DFT results

| crystal | space group | functional | remark | result |
|---|---|---|---|---|
| Al2TaNbO8 | Imm2, no. 44 | PBEsol | - | atomic volume 10 Å3/atom |
| Ga2Al2BP5 | R3m, no. 160 | PBEsol | without LO-TO splitting | ω_max(Γ) 717 cm⁻¹ |
| Cs2KBr3 | P-3m1, no. 164 | PET-MAD-S 1.6 (machine-learned potential) | - | shear modulus (VRH average) 6.31 GPa; Young's modulus E in the Hill approximation 16.06 GPa; C11 18.80 GPa; C12 5.87 GPa; C13 9.66 GPa; C33 18.79 GPa |
| SrCaO2 | R-3m, no. 166 | PET-OMAD-S (machine-learned potential) | - | shear modulus (VRH average) 64.12 GPa; Young's modulus E in the Hill approximation 158.8 GPa; C11 180.5 GPa; C12 57.38 GPa; C13 62.04 GPa; C33 188.3 GPa |
| Nd2Ni2Ga | Immm, no. 71 | LDA+U+SOC | - | computed electronic band gap 0.0 eV |
| MgGa2O4 | Cmcm, no. 63 | MACE-MPA-0+D3(BJ) (machine-learned potential) | - | formation energy per atom -2.3 eV atom⁻¹ |
| MgScZr | I4mm, no. 107 | r2SCAN | - | DOS near EF (about ±0.2 eV) 0.783 states/eV per atom; average electron speed at the Fermi level 2.668 10⁵ m/s; Drude ħω_p (rms average over x, y and z) 2.761 eV; Drude ħω_p (ab-plane component) 3.092 eV; c-axis Drude plasma frequency 1.936 eV; direction-averaged ρλ 21.84 10⁻¹⁶ Ω m² |
| Al3B2NP4 | R3m | HSE06 | - | computed electronic band gap 0.8 eV |